Task: estimate the PBEsol result for wolframite-type gallium tantalate in P2/c (under biaxial strain of +1.2% in the (001) plane).
Answer: mean atomic volume 11 Å³/atom

Task: estimate the rVV10 result for rhombohedral vanadium diselenide (VSe<sub>2</sub>) in R-3m.
Answer: mean atomic volume 21 Å³/atom